O (P4_2/mnm, tetragonal)
functional: HSE06+D3
remark: doubtful: two programs disagree under rVV10
calculated bandgap energy: 4.07 eV

Zr2Ti2PbSb (I4mm, tetragonal)
functional: DFT (PBEsol)
lowest zone-center optical phonon frequency (negative if imaginary): 79.14 1/cm

SrZn3Ag2 (P6/mmm, hexagonal)
functional: r2SCAN meta-GGA
resistivity ρ at 300 K: 14.4 μΩ·cm

YP5 (P2_1/m, monoclinic), +0.8% uniaxial strain along [010]
functional: DFT (PBEsol)
remark: without LO-TO splitting
maximum zone-center phonon frequency (no LO-TO splitting): 491 1/cm